crystal	symmetry	system	functional	remark	result
the fourth transition state in the aqueous cleavage of the Sc-O bond of Sc(OH)2(H2O)-OSi(OH)3 (a cluster model of a silicate of Sc) by HF2⁻	-	3 further explicit waters, etchant at 1 mol/L, a path on which the metal first binds the new group; at this point: Sc-O breaks	ωB97M-V/SMD//B3LYP-D4	-	Sc-O Wiberg bond order (bond to the leaving group) 0.10; intrinsic atomic orbital charge on the central Sc 1.42 e; intrinsic atomic orbital charge on the leaving O -0.93 e
Cl/In0.5Ga0.5As(110) with 16.5 Cl atoms nm⁻² adsorbed on the originally clean surface	-	reaction HCl(g) → Cl(surface) + 1/2 H2(g), cell area 1.46 nm²	rev-vdW-DF2//r²SCAN+rVV10	r2SCAN+rVV10 missed its lab check on metals; a rebuilt layer, which a real surface needn't reach; the alloy is an ordered stand-in	mean reaction energy (from zero up to this coverage) -0.58 eV
AlN	-	C_Al defect, charge 0, Cs symmetry, local vibrational mode: the 2nd highest of 3	PBEsol at r²SCAN's lattice	-	harmonic wavenumber 992 cm-1
α-cristobalite SiO2(101) with a single-silanol density of 4.9 nm⁻²	-	those unreacted O-H bonds that were held in place (5 per cell) around the step O-HfCl3* + H2 → O-HfHCl2* + HCl (earlier: HfCl4 binds at O-H and loses Cl as HCl), simulation cell of 1.6 nm²	finite-field PBEsol	not checked against measurements; the product may have lower forms; each bond is taken as a local mode	summed infrared intensity of their stretches (after the step, field normal to the surface) 167 km/mol
6-layer stack of BN in Ab Bc Ab Bc Ca Ab stacking	-	site order: bottom to top, uppercase = anion	rev-vdW-DF2	not checked against measurements	spacing between the facing atomic planes of layers 1 and 2 (from the bottom) 3.272 Å; spacing between the facing atomic planes of layers 2 and 3 (from the bottom) 3.258 Å; spacing between the facing atomic planes of layers 3 and 4 (from the bottom) 3.257 Å; spacing between the facing atomic planes of layers 4 and 5 (from the bottom) 3.261 Å; spacing between the facing atomic planes of layers 5 and 6 (from the bottom) 3.272 Å
Al3Ti (100) surface	I4/mmm, #139	Strukturbericht D0_22, 15.3 Å slab, 1×1 in-plane cell, relaxed, cleavage plane in a 1.91 Å interlayer gap, Ti and Al in the top layer of both faces, Ti at 0.02 Å below the outermost atom	r2SCAN	r2SCAN probably overstates the clean faces' magnetism	outward displacement from the bulk site 0.01 Å; lateral displacement from the bulk site 0.00 Å; Bader charge 0.88 e; shortest Ti-Al distance 2.69 Å
interstitial O near the interface of Al2O3 on GaN(0001)	-	2.2 Å into the GaN from interface 1, the Ga face, (0001), of GaN against Al2O3, bonded to 4 Ga at charge +2, bonded to 3 Ga at charge -2	HSE06	one site in one model; the defect moves or rebonds away from this site	net spin moment (charge state +2) 2 μB; length of the O atom's shortest bond, to Ga (charge state +2) 1.995 Å; intrinsic atomic orbital (IAO) charge of the O atom (charge state +2) -0.70 e; largest Hirshfeld spin of one atom, on N (charge state +2) 0.74 μB
amorphous GaZnO_x (Ga/Zn = 2/1)	-	O atom (bonded to 3 Ga; 4.00 Å from the defect) at interstitial H (charge -1; as a hydroxyl; nearest metals Ga at 2.4 Å, Ga at 2.4 Å, Ga at 2.7 Å, Zn at 2.8 Å and Ga at 3.1 Å)	r2SCAN	such values missed their lab check; a learned potential made the glass; metals trap two of the electrons; includes a lasting rearrangement of the glass	quadrupole coupling C_Q of ¹⁷O 5.85 MHz; field-gradient asymmetry η 0.37
Ge(111):H, one H on each top Ge atom, after substituting Cl for 7.2 H per nm²	-	cell area 1.25 nm²	HSE06//r²SCAN+rVV10	r2SCAN+rVV10 missed its lab check on level shifts	highest occupied level of the slab's upper half (relative to vacuum) -6.39 eV; lowest unoccupied level of the slab's upper half (relative to vacuum) -5.30 eV
clean Ru(0001)	-	band of the bend of CH bonded to two C and Ru (the 3rd highest in wavenumber of 7 such; 2 modes per cell) at the reacting site after the step RuCp2 → Ru(C5H5)* + C5H5*, simulation cell of 1.0 nm²	PBEsol	not checked against measurements; the product may have lower forms	infrared intensity (per cell, field normal to the surface) 0.0 km/mol
gaseous Co(EtCp)(OH)⁺	-	singlet, cation of: (ethylcyclopentadienyl)(hydroxo)cobalt	ωB97M-V//ωB97X-D3(BJ)	a ground state's spin is unsure	electronic energy of the quintet relative to the singlet 0.46 eV
sinoite (Si2N2O)	-	N_O-N_O pair, charge +1, spin 1/2, about Cs symmetry, nucleus: Si with 4 N at 1.69 to 1.84 Å, 1.84 Å from the atom with the most spin, mean of 2 alike	HSE06	-	net spin on the atom (in its Voronoi cell) 0.005 electrons; net s spin on the atom (in its PAW sphere) -0.002 electrons; net p spin on the atom (in its PAW sphere) -0.004 electrons; net d spin on the atom (in its PAW sphere) 0.004 electrons